r²SCAN+rVV10 run on CsSc2Sb2 [#139], face: (0 0 1) finished: surface energy weighted by Wulff facet area fractions = 0.49 J/m², ECS flatness = 2.39, elongation of the equilibrium crystal habit = 1, sphericity (Wulff construction) = 0.81, formation energy ΔEf for a 5 nm crystallite = -0.710 eV per atom, area fraction of {001} facets in the Wulff shape = 32 %
r2SCAN run on CeTh2C6 [#15] finished: surface energy weighted by Wulff facet area fractions = 0.96 J/m², surface area fraction of the dominant form on the equilibrium crystal shape = 63 %, ECS flatness = 1.13, elongation of the equilibrium crystal habit = 1.03, sphericity (Wulff construction) = 0.81, formation energy ΔEf for a 5 nm crystallite = -0.225 eV per atom